According to optB86b-vdW on r²SCAN geometries, dissolved Cd in WC [No. 187] (chemical potentials bounded by the elemental phases or spontaneous vacancy formation, competing compounds not considered) (remark: the same calculation in r2SCAN missed its lab check) has an activation energy for W-vacancy-mediated diffusion at equilibrium under W-rich conditions, referenced to the most stable site of 9.71 eV and a Q (V_W mechanism, equilibrium, C-rich, from the most stable site) of 9.22 eV.
According to r²SCAN+rVV10//rev-vdW-DF2, CH2CCHC on Ir(100) (remark: the same calculation in rev-vdW-DF2 missed its lab check) has a ΔEf [CH4(g)/H2(g) reference] of 3.78 eV.
According to HSE06, a Gd atom occupying an Al lattice site in Al7BN8 [No. 8] (ordered compound, not a random alloy, Wyckoff site 4b, 4 × N at d_avg = 1.90 Å) (remark: a further charge may be stable) has a most positive thermodynamically stable charge state of 2 e.
At the PBEsol level, tetragonal HfO2:Se (P42/nmc), 3.12% anion-site substitution (fully relaxed Hf32O62Se2 supercell) (remark: not checked against measurements; the tetragonal cell is distorted, and is tetragonal only on average) shows a pseudocubic short-axis length of 5.106 Å, an intermediate pseudocubic lattice constant of 5.128 Å and a longest pseudocubic lattice parameter of 5.268 Å.
According to r²SCAN ΔSCF on HSE06 geometries, an N atom (bonded to 4 Si at 1.75 to 1.93 Å; 2.1 Å from the defect's centre; 4.2 Å into the amorphous Si3N4 from the interface at the N face (000-1) of GaN) at an N vacancy (charge +1; 4.0 Å into the amorphous Si3N4 from the interface at the N face (000-1) of GaN) in a stack of Si3N4/GaN stack with interfaces on the polar GaN faces (remark: atoms' shifts narrowly missed their lab check; one small model of the interface) has a N 1s binding energy shift with respect to the same atom without the defect of 1.88 eV.
At the LAK on r²SCAN geometries level, an H atom (neighbours Ga at 1.58 Å (which has 4 O), Ga at 1.74 Å (4 O); nearest O at 2.38 and 2.39 Å) at an O vacancy holding one H (charge -1; as H on metal; the missing O was bonded to 3 Ga; nearest metals Ga at 1.6 Å, Ga at 1.8 Å, Ga at 2.5 Å, Ga at 3.4 Å and Ga at 3.6 Å) in indium gallium oxide (amorphous, 1 In per 5 Ga) (remark: such values missed their lab check, which had only other elements; a learned potential made the glass; metals trap two of the electrons, and in HSE06 such forms are almost never as stable as charge +1) shows a ²H QCC (C_Q) of 0.116 MHz and an electric field gradient asymmetry parameter of 0.04.
According to r²SCAN on HSE06 geometries, a pair made of a Cl atom occupying a C lattice site and a Ti atom occupying a Si lattice site in 4H-SiC (4H polytype, charge -1, spin 1, on the quasi-cubic site of C and the quasi-cubic site of Si, about Cs symmetry, nucleus: C with 3 Si at 1.81 to 1.82 Å and 1 Ti at 2.05 Å, 2.05 Å from the atom with the most spin, mean of 3 alike) (remark: in a test radical the isotropic part was over 25% off the all-electron value) has an A_iso(¹³C) of -4.84 MHz and a dipolar ¹³C hyperfine coupling constant T (A∥ = a_iso + 2T) of 1.45 MHz.
According to r²SCAN, migration of the Au interstitial in corundum (Al2O3) (path: the lowest for long-range travel, charge +1) (remark: not checked against measurements) has a migration barrier at a hydrostatic volumetric strain of -1.5% of 1.239 eV, a migration barrier at a hydrostatic volumetric strain of +1.5% of 1.244 eV, a diffusion barrier at -2% equibiaxial strain in the (001) plane of 1.235 eV, a diffusion barrier at +2% equibiaxial strain in the (001) plane of 1.133 eV, a migration energy at -1% strain under uniaxial stress along [100], most favorable orientation of 1.146 eV and a migration energy at +1% strain under uniaxial stress along [100], most favorable orientation of 1.184 eV.
According to r²SCAN + one-dimensional multiphonon theory with HSE06 coupling, a Mg atom occupying an Al lattice site in 2H-AlN (total spin moment of 1 μB in the 0 charge state and 0 μB in the -1 charge state) (remark: from an extrapolated curve; near or past the s-wave limit, so it only shows fast capture; such values missed their lab check badly, and real capture can be far faster) has a σp (direct multiphonon, 300 K, q = -1) of 8.5e-13 cm².
At the LAK on r²SCAN geometries level, an O atom (bonded to 3 Ga; 3.46 Å from the defect) (the higher in coupling of 2 such) at interstitial H (charge +1; as a hydroxyl; nearest metals Ga at 2.3 Å, Ga at 2.3 Å, Ga at 2.5 Å, Ga at 2.5 Å and Ga at 3.1 Å) in non-crystalline Ga2O3 (remark: such values missed their lab check; a learned potential made the glass) shows a ¹⁷O QCC (C_Q) of 6.33 MHz.
According to transition-state theory on r²SCAN+rVV10, the reaction Mg-O + NH3 → Mg-NH2 + H-O of one molecule with one Mg-O bond in amorphous MgSiO3 (at one 1.91 Å bond picked for a low transition state, with the attacked Mg bonded to 5 O, and the leaving O to 1 Si and 2 Mg at angles of 88° and 170° to the bond) (remark: not checked against measurements; a learned potential made the glass; other bonds change too; may be several orders of magnitude too high; the search is unsure in glasses with a metal; the attacked bond doesn't fully break; no tunnelling or back reaction) has a common logarithm of the rate per bond in s⁻¹ at sorption equilibrium with 1 bar of gas at 25 °C of -6.3.
At the r²SCAN level, a Ga atom (bonded to 5 O; 3.49 Å from the defect) at interstitial H (charge -1; as a hydroxyl; nearest metals Zn at 2.4 Å, Ga at 2.4 Å, Ga at 2.4 Å, Ga at 2.5 Å and Ga at 2.7 Å) in non-crystalline In–Ga–Zn oxide with [In]:[Ga]:[Zn] = 1:4:1 (remark: not checked against measurements; a learned potential made the glass; metals trap two of the electrons, and in HSE06 such forms are almost never as stable as charge +1; includes a lasting rearrangement of the glass; without the cell's charged background, about 0.2 eV higher per unit of positive charge; with the core hole its sign may differ) shows an initial-state Ga 1s core-level shift (CLS) from the mean Ga binding energy in the defect-free film of 0.06 eV and an initial-state Ga 1s core-level binding energy shift relative to the same atom in the defect-free structure of 0.00 eV.
At the ωB97M-V/SMD//B3LYP-D4 level, the Si-C bond-breaking step in wet etching of low-k OSG (modeled by the SiF3-CH3 cluster) by aqueous F⁻ (6 additional explicit water molecules, 1 M etchant, associative mechanism) (remark: this method missed its lab check; in ωB97M-V/SMD it lies below a neighboring minimum, so is no barrier from that side; the vibrations don't confirm a saddle) shows a Gibbs free energy of TS2 (Si–O bond formation) relative to the separated reactants at 25 °C of 4.1 kJ mol⁻¹.
According to B3LYP-D4/C-PCM, the first transition state in the aqueous cleavage of the Si-C bond of Si(OH)3-C6H5 (a cluster model of a low-k film, as made or after a plasma) by HF (3 further explicit waters, etchant at 1 mol/L, direct path with no adduct; at this point: H transfer) has an internuclear distance of the scissile Si–C bond to the leaving group of 1.943 Å and a magnitude of the imaginary wavenumber of 465 1/cm.
At the PBE0-D3(BJ)//ωB97X-D3(BJ) level, the reactant complex of the gas-phase ligand exchange NiCl2 + Si(CH3)3(N(CH3)2) → Ni(N(CH3)2)Cl + SiCl(CH3)3 (triplet) (remark: not checked against measurements) shows a 298 K enthalpy referenced to the isolated reactants of -132.3 kJ mol⁻¹.
At the HSE06 ΔSCF on r²SCAN geometries level, a pair made of a Cd atom occupying a Ga lattice site and H at an interstitial site in wurtzite GaN (charge 0, atom: N with 1 H at 1.03 Å, 3 Ga at 1.99 to 2.00 Å and 1 Cd at 2.36 Å, 1.0 Å from the defect) (remark: such values missed their lab check) shows a N 1s core-electron binding energy shift (ΔCEBE) relative to the pristine lattice of 0.93 eV.
According to LDA on r²SCAN+rVV10 geometries, an MFM capacitor at V = 0 (film: Pca21 Hf0.5Zr0.5O2 (001), both electrodes: W (110)) (8 cation planes thick, ordered alloy, bcc W strained to fit the film, abrupt single-domain model, polarization counted from cubic fluorite, with W in place of all the outermost cations and 1 O added for each outermost cation at its top interface, polarized toward the top interface) (remark: not checked against measurements) has an electric field across the film thickness (negative when opposing the polarisation) of 0.0 MV/cm.
At the r²SCAN+rVV10//rev-vdW-DF2 level, MoO2I2* → MoO2I* + I* on Mo(321) precovered with 7.2 CO/nm² (1.11 nm² of surface per periodic cell) (remark: the same calculation in rev-vdW-DF2 missed its lab check on clean surfaces' barriers; the saddle has no imaginary mode on a rigid slab; the surface itself rearranges; the layer rearranges into a higher form than its reference, and a lower one may exist; the top lies below the separated reactants or products) shows a transition-state energy relative to the gas-phase reactant of -5.06 eV and a transition-state destabilisation relative to the clean surface, both energies referenced to the gas (positive = less stable) of 2.58 eV.
According to LAK on r²SCAN geometries, an In atom (bonded to 6 O at 2.04 to 2.64 Å) in indium gallium oxide (amorphous, 3 In per 1 Ga) (melt-quench model no. 6, without defects) (remark: such values missed their lab check, which had only other elements; a learned potential made the glass) has a QCC C_Q for In-115 of 226 MHz.
At the PBEsol on r²SCAN geometries level, Au on Ta's site in amorphous Ta50N32O18 (mean over sites) (remark: not checked against measurements; a learned potential made the glass; only 1 site gave a value; sites were chosen for an easy hop of the host's atom) shows an energy gained on bringing a Ta vacancy from far away to a neighbouring site of -0.52 eV.
According to HISS, an O vacancy with added 2 F near the interface of SiO2 on the polar faces of 4H-SiC (0.7 Å into the amorphous SiO2 from interface 2, the C face, (000-1), of 4H-SiC against SiO2) (remark: one site in one model; shallow levels aren't counted; its depth differs with its charge) has a favoured charge state with the Fermi energy at the 4H-SiC VBM of 0.00 e and an equilibrium defect charge with EF aligned to the bottom of the conduction band of 4H-SiC of -2 e.
According to PBEsol ΔSCF on r²SCAN+rVV10 geometries, an F atom (bonded to Mo; F-Mo 1.83 Å; one of 2 alike) of intact adsorbed MoF6 on bare (101) surface of anatase TiO2 (surface coverage 0.86 nm⁻²) (remark: its lab check passed, but had no case like this; at best metastable, as a reacted form is lower) has an EB(F 1s) (adsorbate-free surface E_vac = 0, calibrated to one experimental line) of 690.65 eV.
According to PBEsol ΔSCF on r²SCAN geometries, a pair made of a Hf atom occupying a Zr lattice site and a Si atom occupying a Zr lattice site in monoclinic ZrO2 (charge 0, atom: Hf with 7 O at 2.04 to 2.27 Å, part of the defect) (remark: such values missed their lab check, which had only other elements; the frozen core may make Hf's shifts 10 to 20% too large) has a Hf 4f BE shift referenced to the hafnium-on-zirconium defect with charge 0 of -0.06 eV.
According to LAK on r²SCAN geometries, bulk GaSb (F-43m) in which Ge substitutes for 6.25% of the Sb (N_Ge = 1.1×10²¹ cm⁻³) (periodically arranged neutral impurities, cell dimensions from r2SCAN+rVV10 for the undoped crystal, no spin-orbit interaction) (remark: the same calculation in HSE06 missed its lab check) has a blue shift of the absorption edge of 0.629 eV, a hole Drude effective mass of 0.355 mₑ and a bare plasma energy of 2.07 eV.
According to HSE06, a regular Si-Si bond with added OH near the interface of SiO2 on Si0.75Ge0.25(001) strained to Si (distance from interface 1 into the Si0.75Ge0.25: 1.6 Å) (remark: one site in one model; a lower structure may be missing; not checked against measurements) has an OH binding energy (positive = bound) vs. the free radical, charge state +1 before and after of 4.63 eV, a binding energy (bound if positive) w.r.t. the free OH radical, p-type limit with EF at the VBM of Si0.75Ge0.25 of 3.51 eV, a binding energy (positive if bound) relative to a free OH radical, Fermi level at mid-gap of Si0.75Ge0.25 of 3.05 eV and an OH binding energy (positive = bound), free-radical reference, Fermi level at the bottom of the Si0.75Ge0.25 conduction band of 2.60 eV.
At the PBE0-D3(BJ)/SMD//B3LYP-D4 level, NH2O⁻-mediated Ge–Si bond scission in the SiGe model cluster GeH3-SiH3 in water (direct mechanism with no adduct intermediate, 3 additional explicit waters, etchant concentration 1 mol/L) (remark: this method missed its lab check) shows a Gibbs free energy of the reactant complex relative to the separated reactants at 25 °C of 29.0 kJ mol⁻¹, a ΔG(INT) relative to isolated reactants (bond cleaved, new group on central atom, T = 25 °C) of 104.6 kJ mol⁻¹, a G_rel of the 2nd TS (H transfer, 25 °C, reference: reactants at infinite separation) of 122.5 kJ mol⁻¹ and a G_rel of the product complex (25 °C, reference: infinitely separated reactants) of 38.3 kJ mol⁻¹.
According to r²SCAN, a pair made of a F atom occupying an O lattice site and an Y atom occupying a Zr lattice site in ordered Hf0.5Zr0.5O2 [No. 7] (polar orthorhombic phase, Hf and Zr in alternate (001) planes, charge 0, on the O site with 2 Zr at 2.04 to 2.16 Å and 1 Hf at 2.13 Å, atom: Hf with 6 O at 2.03 to 2.25 Å and 1 F at 2.17 Å, 2.2 Å from the defect) has a ground-state Bader charge of Hf of 2.66 e and a change in Hf Bader charge relative to the perfect crystal of 0.00 e.
According to rev-vdW-DF2, a 3-atom Sn cluster on monolayer h-BN (unreacted with the surface) (remark: the same calculation in r2SCAN+rVV10 missed its lab check) has an energy change on going from the flat-lying to the heaped or upright form of 0.10 eV.
At the r²SCAN level, hydrogen interstitial in a-SnO2 (q = -1, hydroxyl site: O coordinated by Sn (2.07 Å), Sn (2.13 Å), next O 1.7 Å away from H) (remark: a learned potential made the glass; this method's wavenumbers just missed their lab check) shows a calculated harmonic O-H stretch frequency of 3225 1/cm, an O–H bond distance of 0.988 Å and a QB(H) of 0.64 e.
According to r²SCAN ΔSCF on r²SCAN+rVV10 geometries, an F atom (bonded to C; F-C 1.37 Å; one of 4 alike) of intact adsorbed hexafluorobutadiene on bare CoSi2(111), ending in a Si-Co-Si trilayer (coverage 0.91 per nm²) (remark: not checked against measurements; at best metastable, as a reacted form is lower) has a ΔEB(F 1s) + Φ(adsorbate-free surface), relative to gaseous C4F6 F bonded to C at 1.31 Å of -3.62 eV, an initial-state part of the F 1s shift (relative to F bonded to C in gaseous C4F6, F-C 1.31 Å, after adding the adsorbate-free surface's work function) of -1.24 eV and a final-state (screening) part of the F 1s shift (relative to F bonded to C in gaseous C4F6, F-C 1.31 Å, after adding the adsorbate-free surface's work function) of -2.38 eV.
At the r²SCAN with a full core hole level, an O atom (neighbours Ga at 1.75 Å (which has 4 O), Ga at 1.79 Å (5 O)) in gallium zinc oxide (amorphous, 5 Ga per 1 Zn) (quenched structure 4, no defects, broadening of 1 eV, energy axis shifted so the ZnO peak matches experiment) (remark: such values missed their lab check; a learned potential made the glass) shows an onset energy of the oxygen K-edge NEXAFS spectrum at the 0.25 Mb level of 531.66 eV, an absorption-weighted mean photon energy ⟨E⟩ at the O K edge from 528 to 548 eV of 538.82 eV, an oxygen K-edge absorption peak energy (1st of 4 peaks) of 533.9 eV, an energy of the 2nd of 4 peaks in the O K-edge XANES of 535.6 eV, an O K-edge absorption peak energy (3rd of 4 peaks) of 538.0 eV and a 4th peak energy in O K-XANES (of 4 peaks) of 545.2 eV.
According to r²SCAN molecular dynamics, the recoil ejection of SiCl from the surface of β-Si3N4(0001) with 6.0 Cl per nm² and 6.0 NH per nm² (simulated at 0 K in a 1.50 nm² cell, one trajectory: SiCl (3 Si-N bonds to the surface, Si 1.80 Å below the highest atom) kicked as a whole along the outward normal with 33.22 eV, the departing fragment being the kicked atoms plus any ligands held on them, less any that have broken away) has a magnetic moment within the departing fragment's atomic spheres at 5.39 fs of 0.00 μB, a magnetic moment within the departing fragment's atomic spheres at 10.87 fs of 0.00 μB, a magnetic moment within the departing fragment's atomic spheres at 16.49 fs of 0.30 μB, a magnetic moment within the departing fragment's atomic spheres at 23.2 fs of 0.07 μB, a magnetic moment within the departing fragment's atomic spheres at 29.08 fs of 0.00 μB and a magnetic moment within the departing fragment's atomic spheres at 36.12 fs of 0.01 μB.